{"formula": "SnNi9V2", "sg": "P4/mmm", "xc": "r²SCAN", "unsigned on-site spin magnetic moment (V, w/ SOC) [μB]": 0.60, "total spin moment M_spin with spin–orbit coupling (SOC) [μB per formula unit]": 1.56}
{"formula": "Pd6IrMn", "sg": "Fm-3m", "xc": "r²SCAN", "unsigned on-site spin magnetic moment (Mn, w/ SOC) [μB]": 4.26, "unsigned on-site spin magnetic moment (Ir, w/ SOC) [μB]": 0.05}
{"formula": "GdThAs2", "sg": "R-3m", "xc": "r2SCAN+rVV10", "unsigned on-site spin magnetic moment (Gd, w/ SOC) [μB]": 7.02}
{"formula": "Au2PtPd3", "sg": "P4/mmm", "xc": "r²SCAN", "unsigned on-site spin magnetic moment (Pt, w/ SOC) [μB]": 0.24, "total spin moment M_spin with spin–orbit coupling (SOC) [μB per formula unit]": 0.59}
{"formula": "Pu2C3", "sg": "I-43d", "xc": "r²SCAN", "unsigned on-site spin magnetic moment (Pu, w/ SOC) [μB]": 4.12}
{"formula": "K3NpTi2Se6", "sg": "C2/m", "xc": "r2SCAN+rVV10", "unsigned on-site spin magnetic moment (Np, w/ SOC) [μB]": 3.39, "unsigned on-site spin magnetic moment (Ti, w/ SOC) [μB]": 0.98, "total spin moment M_spin with spin–orbit coupling (SOC) [μB per formula unit]": 5.88}
{"formula": "NpBaK2Se4", "sg": "P2/m", "xc": "r2SCAN+rVV10", "unsigned on-site spin magnetic moment (Np, w/ SOC) [μB]": 2.91, "total spin moment M_spin with spin–orbit coupling (SOC) [μB per formula unit]": 2.88}
{"formula": "In2HfSc9", "sg": "P4/mmm", "xc": "r²SCAN", "unsigned on-site spin magnetic moment (Hf, w/ SOC) [μB]": 0.17, "total spin moment M_spin with spin–orbit coupling (SOC) [μB per formula unit]": 3.75}